Calculated properties

At the r²SCAN level, the (001) facet of orthorhombic ScRhSi2 in Pnma, no. 62 (terminated by Sc over Si) shows a surface energy per unit area of 1.99 J/m2.

At the r²SCAN level, the (001) facet of ζ-Fe2N-type divanadium carbide (terminated by V over C) shows a surface energy per unit area of 3.34 J/m2.